Calculated properties

formula	symmetry	functional	remark	d ln M/d ln V	K [GPa]
PdScY2	P4/mmm, tetragonal	r²SCAN	-	0.14	60.6
Ir5Co	P-62m, hexagonal	r²SCAN	-	1.16	338
Ti2CrMn5B2	P4/mbm	r²SCAN	-	2.30	135
Ni6FeGe	P4/mmm, tetragonal	r²SCAN	-	0.61	210
Ba6Na16N	Im-3m, cubic	r²SCAN	-	1.24	9.3
AlPdCaBa	R3m, rhombohedral	r2SCAN+rVV10	-	-0.82	22.8
CuCoSc	Imma, orthorhombic	r²SCAN	-	1.64	125
Fe4Rh2GaSi	P-4m2	r²SCAN	-	1.02	189
Al4CuMn3	Pmmm, orthorhombic	r²SCAN	-	1.25	98.0
Zr2Sc7	Cmcm, orthorhombic	r²SCAN	-	0.90	64.0
Co9SmSi2	I4_1/amd, tetragonal	r²SCAN	4f moments left out	1.11	158
W4Gd2O15	P-1, triclinic	r²SCAN	-	0.01	59.2
Ni2ScSi3	I4/mmm, tetragonal	r²SCAN	-	1.16	148
MnSn	P6/mmm	r²SCAN	-	0.94	62.7
InCs9O4	I4/mcm, tetragonal	r2SCAN+rVV10	-	-0.20	3.7
InZn3Ti4	P4/mmm, tetragonal	r²SCAN	-	0.53	111
Sn3CoCu2S8	R-3m, rhombohedral	r²SCAN	-	1.32	83.6
Ni7Pd5	C2/m	r²SCAN	-	0.57	184
Dy6FeTe2	P-62m	r2SCAN+rVV10	4f moments left out	0.85	61.1
Cr4MnCuSe8	F-43m, cubic	r²SCAN	-	0.45	76.6
VNiSe4	Cm, monoclinic	r2SCAN+rVV10	-	0.50	36.3
ordered TiTa0.8Nb0.2	C2/m, monoclinic	r²SCAN	-	4.62	140
Ca2MnRh4Ge3	P-4m2	r²SCAN	-	0.36	124
Zn3Ni12Nb	P4/mmm, tetragonal	r²SCAN	-	0.88	201